DFT results

Crystal & System & Method & Rise of the TiF (at 149.82 fs) [Å] \\
\hline
initially bare TiN(100), then modified (added F: 1.4 per nm²) & recoil ejection of TiF from the surface, kick along the outward normal to the group TiF as a whole, which has 5 Ti-N bonds to the surface and whose Ti lies 1.83 Å below the highest atom, 0.71 nm² cell at 0 K, one trajectory after a recoil of 8.762 eV & r2SCAN molecular dynamics & 3.52 \\